r²SCAN+rVV10 predicts that Au(111) slab, initially bare, with F surface coverage of 13.7 atoms per square nanometre (0.87 nm² cell) (remark: a rebuilt layer, which a real surface needn't reach; from a provisional projection) has a mean ICOHP of the intact back bonds to Au before the modification (lifted surface Au bonded to 4 F of the added atoms) of -0.74 eV and a mean ICOHP of the intact back bonds to Au after the modification (lifted surface Au bonded to 4 F of the added atoms) of -0.09 eV.